Computed values

CdCu2GeTe4 (I-4, tetragonal) by DFT-LDA (remark: doubtful: it includes the strain energy of another functional's geometry) → formation energy -0.10 eV atom⁻¹
CdHg3Mg2O6 (C2/m, monoclinic) by DFT (PBEsol) → minimum optical phonon frequency ω_min at the Γ point (imaginary modes negative) 64.61 cm^-1
Bi2CaNbO6 (R3, rhombohedral) by r2SCAN meta-GGA → density of states within about 0.2 eV of the Fermi energy 0.211 states/eV per atom
FeHfMnRh (F-43m, cubic) by DFT (PBEsol) → calculated band gap 0.00 eV
CaCu2O3 (Pmmn, orthorhombic), (001) plane strained biaxially by +0.5% by MACE-MPA-0 (machine-learned potential) → strain-induced change in total energy 0.342 meV per atom, mean in-plane normal stress in the tension-positive convention 0.855 GPa
CoFe10Pt (P-1, triclinic) by PBEsol+DMFT → maximum PM-phase persistent d-shell moment 2.181 Bohr magnetons, largest equal-time local magnetic moment of any d shell 2.564 Bohr magnetons
CdMg3Zn4Se8 (P3m1) by HSE06 hybrid DFT → calculated band gap 2.21 eV
VMnAl2 (P4/mmm), -3% biaxial strain in the (001) plane by DFT (PBEsol) → unit-cell parameter a 2.610 angstrom, unit-cell edge length c 7.703 angstrom, density 5.057 g cm⁻³, ⟨d_NN⟩ 2.601 angstrom, shortest Mn–X distance (X in the first shell) 2.598 angstrom, longest center-to-vertex distance in the Mn coordination polyhedron 2.610 angstrom
ordered Ba0.5Ca0.5RuO3 (Pmn21, orthorhombic) by r2SCAN meta-GGA → density of states within about 0.4 eV of the Fermi energy 0.819 states/eV per atom
In5Sn2 (C2/m, monoclinic) by DFT-LDA (remark: doubtful) → density of states within about 0.2 eV of the Fermi energy 0.450 states/eV per atom
Cs (Im-3m) by DFT (PBEsol) → elastic stiffness c44 1.46 GPa, Poisson's ratio (Voigt–Reuss–Hill average) 0.349; vs experiment: C44 = 1.44 GPa (bcc, single crystal, 280 K), Poisson's ratio = 0.295 (bcc, 298 K)
Ba2ZrGeO6 (P4/mmm), P4/mmm order with 67% unlike pairs by N12 → mean atomic volume 13.1 A^3/atom
S2Se2VZr (P-3m1, trigonal), (0001) plane strained biaxially by -2% by rev-vdW-DF2 → unit-cell parameter a 3.458 angstrom, unit-cell edge length c 11.88 angstrom, density 4.917 g cm⁻³, ⟨d_NN⟩ 2.521 angstrom, shortest Zr–X distance (X in the first shell) 2.532 angstrom, longest center-to-vertex distance in the Zr coordination polyhedron 2.532 angstrom
wurtzite-stannite CZTS, under 8 GPa pressure by r2SCAN meta-GGA → calculated band gap 0.69 eV
ordered NaMg0.5Zn0.5F3 (R3, rhombohedral) by G0W0+BSE → binding energy of the lowest zero-momentum exciton 2.183 eV, optical gap (lowest bright exciton) 7.066 eV, refractive index at 589 nm including excitonic effects 1.389
C22H12S2 (P21, monoclinic) by HSE06+D3(BJ) → calculated smallest direct gap 2.108 eV, m_h* (harmonic average over directions) 1.623 m_e
CoLiRbSe2 (I-4m2, tetragonal) by DFT-LDA (remark: not the ground state) → calculated band gap 0.00 eV
Cs2HI (P4/mbm, tetragonal), (001) plane strained biaxially by +0.5% by MS2 → m_h* (harmonic average over directions) 3.704 m_e, strain-induced change in total energy 0.125 meV per atom, mean in-plane normal stress in the tension-positive convention 0.107 GPa
MoZr7 (P4/mmm, tetragonal) by SevenNet-0 (machine-learned potential) (remark: without LO-TO splitting) → ω_max(Γ) 176 cm^-1
CoNi3In2 (Cm) by DFT (PBEsol) → formation energy 0.06 eV atom⁻¹
Ba4BiO6 (R-3c, rhombohedral), (10-10) plane strained biaxially by +1.2% by r2SCAN meta-GGA → density of states within about 0.4 eV of the Fermi energy 0.235 states/eV per atom, strain-induced change in total energy 2.377 meV per atom, mean in-plane normal stress in the tension-positive convention 1.601 GPa
ordered Zn0.875Hg0.125Se0.875Te0.125 (P3m1, trigonal) by r2SCAN meta-GGA → formation energy -0.71 eV atom⁻¹
MgNiO6Sn2 (R3, rhombohedral) by HSE06 hybrid DFT → magnetization M 0.20 μB/atom
MnPd5Si (P4/mmm, tetragonal) by MACE-MPA-0 (machine-learned potential) (remark: without LO-TO splitting) → ω_max(Γ) 338 cm^-1
BaSrZnBi2 (Cmc21) by MACE-MPA-0 (machine-learned potential) → VRH shear modulus G 14.61 GPa, modulus of elasticity (Hill average) 36.85 GPa, Poisson's ratio (Voigt–Reuss–Hill average) 0.261, v_L (polycrystal) 2.631 km/s, v_t (polycrystal) 1.497 km/s, θ_D^el 149.9 K
Cu6InSn (P-6m2, hexagonal) by r2SCAN meta-GGA → density 9.144 g cm⁻³, ⟨d_NN⟩ 2.605 angstrom, unit-cell parameter a 5.461 angstrom, unit-cell edge length c 4.322 angstrom, ⟨d⟩ from the Cu site to its 12 NNs 2.694 angstrom
Al4Cu2Rh (Cmmm, orthorhombic), (001) plane strained biaxially by -1% by DFT (PBEsol) (remark: doubtful) → strain-induced change in total energy 2.555 meV per atom
calcium tungstate (I41/a, tetragonal), applied [110]–[001] shear of +4.5% by HSE06 hybrid DFT → calculated smallest direct gap 5.583 eV, median optical transition energy 10.06 eV
ordered CdS0.6Te0.4 (Imm2, orthorhombic), (010) plane strained biaxially by +0.75% by HSE06 hybrid DFT → longest center-to-vertex distance in the Cd coordination polyhedron 2.830 angstrom, strain component in the direction normal to (010) -0.670 %
Sc4PSe3 (I4/mmm), on the lattice of Sc4AsSe3 by SevenNet-0 (machine-learned potential) → VRH shear modulus G 32.11 GPa, modulus of elasticity (Hill average) 83.48 GPa, elastic stiffness c11 140.1 GPa, elastic stiffness c12 35.12 GPa, elastic stiffness c13 33.62 GPa, elastic stiffness c33 140.6 GPa
Co7Pd (P-6m2) by vdW-DF-cx → magnetization M 1.46 μB/atom
La6Cu2ZnAg3 (I4mm) by SevenNet-l3i5 (machine-learned potential) → minimum optical phonon frequency ω_min at the Γ point (imaginary modes negative) 37.27 cm^-1